clean Ru(0001), (benzene)(1,3-cyclohexadiene)ruthenium adsorbed on a full inhibitor layer of acetylacetone (enol) (bound by Hacac → C5H7O2* + ½ H2; 2.5 per nm²), 1.57 nm² surface unit cell, gas-phase pressure of 10 Pa by transition-state theory on r2SCAN+rVV10 (remark: not checked against measurements; with estimated vibrations) → log10 of the equilibrium fractional coverage by the intact molecule, ignoring reactions (250 °C) -6.3